{"compound": "wurtzite AlN", "space_group": "P63mc", "system": "Mn on Al's site, charge -1, 5 unpaired electrons", "method": "r2SCAN + T-matrix", "remark": "not checked against measurements; the defect's scattering is probably a little low; a charged defect's resonance can depend on the cell's size; leaves out scattering by the defect's spin or reorientation", "first (lowest) phonon-scattering resonance frequency, from phase shifts, whether sharp or broad [THz]": 5.2}
{"compound": "alpha-gallium(III) nitride", "system": "substitutional magnesium on the gallium site neighboring substitutional magnesium on the gallium site, charge -1, spin 1/2, about Cs symmetry, nucleus: N with 3 Ga at 1.91 to 1.92 Å and 1 Mg at 2.06 Å, 3.2 Å from the atom with the most spin", "method": "HSE06", "nitrogen-14 hyperfine interaction tensor eigenvalue closest to zero [MHz]": 1.58, "intermediate-magnitude principal value of the ¹⁴N hyperfine tensor [MHz]": 1.58, "¹⁴N HFC tensor principal value of greatest magnitude [MHz]": 12.7, "core-polarization correction to the ¹⁴N Fermi-contact hyperfine coupling [MHz]": -3.64}